DFT results

Crystal, Case, Functional, Remark, Average ionization potential of the two surfaces [eV], Electron affinity χ (two-surface average) [eV], Computed energy band gap (counting any surface states) [eV]
"t-ZrO₂ (110) slab in vacuum (P42/nmc, 6 cation layers)", "indexing cell 3.6 Å × 3.6 Å × 5.2 Å, HF uptake of 2 per 26 Å² per side", HSE06 on r2SCAN+rVV10 geometries, not checked against measurements; sensitive to the arrangement of H; the k-mesh can miss a band edge, 8.31, 2.43, 5.88
freestanding (001)-oriented nonpolar Pbcn HfO₂ thin film with a thickness of 6 cation layers, "indexing cell 4.9 Å × 5.7 Å × 5.2 Å, H₂O uptake of 1 per 28 Å² per side", one-shot HSE06 on r2SCAN+rVV10 orbitals and geometries, not checked against measurements; sensitive to the arrangement of H; the k-mesh can miss a band edge, 7.26, 1.17, 6.08
"t-Hf₀.₅Zr₀.₅O₂ (112) slab in vacuum (P42/nmc, 8 cation layers)", "layered order with alternate Hf and Zr planes, 3.6 × 3.6 × 5.2 Å reference cell for indices, +1.5% biaxial lattice strain, no surface passivation", one-shot HSE06 on r2SCAN+rVV10 orbitals and geometries, not checked against measurements; it may have no barrier to the lower form; only metastable; the k-mesh can miss a band edge, 7.01, 1.96, 5.06
freestanding rutile-type TiO₂ (P42/mnm) nanosheet with (001) faces and a thickness of 10 cation layers, "2×2 in-plane cell, NH takes the place of 4 of the oxygen atoms per 84 Å² of each surface", r2SCAN+rVV10, not checked against measurements; sensitive to the arrangement of H; the k-mesh can miss a band edge, 5.69, 3.38, 2.31